DFT results

KTlCl2 (I4/mmm) by r2SCAN+rVV10 => ε(0) 17.1
Y2HfO5 (Cmcm) by HSE06 => ε(0) 11.1
TlSCN (Pbcm) by r2SCAN+rVV10 => ε(0) 17.1
Ho(IO3)3 (R-3) by r2SCAN+D4 => ε(0) 10.9